Computed values

Task: estimate the r²SCAN+U result for monoclinic Rb2LiNiF6 (space group C2/m).
Answer: V/N 13.8 Å³ per atom

Task: estimate the r²SCAN+rVV10 result for hexagonal TiMoP2 (space group P-6m2).
Answer: magnetization M 0.00 μB/atom

Q: What does r²SCAN give for tetragonal CaBePF (space group P4/nmm)?
A: The V/N is 14.6 Å³ per atom.

Task: estimate the HSE result for ThNF (space group P4/nmm).
Answer: magnetization M 0.00 μB/atom

Q: What does r²SCAN+rVV10 give for orthorhombic NaLiBeO2 (space group Pbcm)?
A: The calculated E_g (direct) is 5.66 eV.

Task: estimate the r²SCAN result for monoclinic Li2CoFeO4 (space group P2/m).
Answer: calculated E_g (direct) 0.83 eV

Task: estimate the vdW-DF3-opt2 result for tetragonal MgGa2S4 (magnesium thiogallate) (space group I-4).
Answer: magnetization M 0.00 μB/atom

Q: What does GW (G0W0@r²SCAN) give for Cs2PtAs2 (space group Cmcm) (start: r²SCAN)?
A: The calculated band gap is 2.08 eV.